r2SCAN+rVV10 predicts that the point defect Sb_Mo in wolframite-type NiMoO4 (on 1 of 4 sublattice sites) (remark: not the ground state) has a net spin magnetic moment per cell of 7 μ_B and a highest spin magnetic moment among all atomic sites of 1.616 μ_B. GGA-PBEsol gives the point defect Cd_Na in elpasolite Rb2NaErF6 (on 1 of 4 sublattice sites) a net spin magnetic moment per cell of 11 μ_B and a highest spin magnetic moment among all atomic sites of 2.695 μ_B. r²SCAN gives the neutral point defect V_Br in YTlGeBr6 [P312] (periodic cell with 27 atoms) a net spin magnetic moment per cell of 1 μ_B and a highest spin magnetic moment among all atomic sites of 0.369 μ_B. LDA gives the point defect Mo_Bi in skippenite (Bi2Se2Te) (on 1 of 14 sublattice sites) a net spin magnetic moment per cell of 3.001 μ_B and a highest spin magnetic moment among all atomic sites of 2.113 μ_B.